DFT results

Crystal	Symmetry	Case	Theory	Remark	Result
V2Ru	P4/mmm	-	GAM	-	electronic DOS in a window of about ±0.2 eV centered on the Fermi energy 0.940 states/eV per atom; G_Hill 110.0 GPa; VRH Young's modulus 282.9 GPa; elastic stiffness constant C11 366.1 GPa; elastic stiffness constant C12 154.8 GPa; elastic stiffness constant C13 140.6 GPa
HfTi2C2N	P3m1	-	DFT-HSE06	-	electronic DOS in a window of about ±0.2 eV centered on the Fermi energy 0.161 states/eV per atom
InAuSb2	P-4m2	using the InGaSb2 cell parameters	DFT-PBEsol	-	electronic DOS in a window of about ±0.2 eV centered on the Fermi energy 0.531 states/eV per atom
YNiBi	P6_3/mmc	-	DFT-r2SCAN	doubtful: the k-mesh, or the interpolation on it, may be too coarse	electronic DOS in a window of about ±0.2 eV centered on the Fermi energy 0.360 states/eV per atom
TiWPtAl3	Amm2	-	DFT-r2SCAN	-	electronic DOS in a window of about ±0.2 eV centered on the Fermi energy 0.331 states/eV per atom
TaMn4Rh	F-43m	-	r2SCAN+rVV10	doubtful: the average over energy may be far from the value at the Fermi level itself, and can even change the other way	electronic DOS in a window of about ±0.2 eV centered on the Fermi energy 0.846 states/eV per atom
Al2Ir	C2/m	using the Al2Cu cell parameters	r2SCAN+SOC	-	electronic DOS in a window of about ±0.2 eV centered on the Fermi energy 0.349 states/eV per atom
Rh5Cd	P4/mmm	-	WC	-	electronic DOS in a window of about ±0.2 eV centered on the Fermi energy 1.324 states/eV per atom
CuAl2-type Zr2Ni	-	-	DFT-HSE06	-	electronic DOS in a window of about ±0.2 eV centered on the Fermi energy 0.632 states/eV per atom
HfAl7	Fm-3m	using the HfGa7 cell parameters	OFR2	-	electronic DOS in a window of about ±0.2 eV centered on the Fermi energy 0.540 states/eV per atom
lutetium monosilicide	Cmcm	-	DFT-r2SCAN	-	electronic DOS in a window of about ±0.2 eV centered on the Fermi energy 0.416 states/eV per atom; Fermi-surface average of vF 5.411 10⁵ m/s
Ge2C	I-4m2	using the Si2C cell parameters	DFT-PBEsol	-	electronic DOS in a window of about ±0.2 eV centered on the Fermi energy 0.189 states/eV per atom
K3AgTe	P6_3/m	-	rev-vdW-DF2	doubtful	electronic DOS in a window of about ±0.2 eV centered on the Fermi energy 0.401 states/eV per atom
Cu5SnSi	P4/mmm	-	DFT-HSE06	-	electronic DOS in a window of about ±0.2 eV centered on the Fermi energy 0.247 states/eV per atom
NbMnRuIr	F-43m	+1% biaxial strain in the (111) plane	DFT-PBEsol	-	electronic DOS in a window of about ±0.2 eV centered on the Fermi energy 0.389 states/eV per atom; Fermi-surface average of vF 4.109 10⁵ m/s; electron spin polarization in an energy window around EF 29.08 %; maximum local spin moment 3.709 Bohr magnetons; E(ε) − E(0) 4.097 meV atom⁻¹; average of the two in-plane principal stresses (tension taken as positive) 4.455 GPa
Mo4CuGa	I422	using the Ta4CuGa cell parameters	DFT-HSE06	-	electronic DOS in a window of about ±0.2 eV centered on the Fermi energy 0.455 states/eV per atom
Fe9Ge	C2/m	at 20 GPa	HISS	-	electronic DOS in a window of about ±0.2 eV centered on the Fermi energy 0.296 states/eV per atom; electron spin polarization in an energy window around EF -34.53 %; maximum local spin moment 2.899 Bohr magnetons
CeRuAsO	P4/nmm	-	DFT-PBEsol	-	electronic DOS in a window of about ±0.2 eV centered on the Fermi energy 1.236 states/eV per atom; electron spin polarization in an energy window around EF 65.17 %; maximum local spin moment 0.508 Bohr magnetons
Y2LaSi6	P6/mmm	on the lattice of Ca2LaSi6	DFT-HSE06	doubtful	electronic DOS in a window of about ±0.2 eV centered on the Fermi energy 0.452 states/eV per atom
Ti4CN3	P2/m	-	BEEF-vdW	-	electronic DOS in a window of about ±0.2 eV centered on the Fermi energy 0.367 states/eV per atom
AlCu	Cm	-	DFT-PBEsol	-	electronic DOS in a window of about ±0.2 eV centered on the Fermi energy 0.216 states/eV per atom; isotropically averaged Drude plasma energy 5.472 eV; mean ρ0 × λ over crystal directions 14.91 10⁻¹⁶ Ω m²
Ba5Mg	P-62m	-	mBEEF	-	electronic DOS in a window of about ±0.2 eV centered on the Fermi energy 1.291 states/eV per atom
TaMoS3Se	P3m1	-	SCAN+rVV10	-	electronic DOS in a window of about ±0.2 eV centered on the Fermi energy 0.405 states/eV per atom
Sr2PdSn3	Cm	-	vdW-DF-cx	-	electronic DOS in a window of about ±0.2 eV centered on the Fermi energy 0.386 states/eV per atom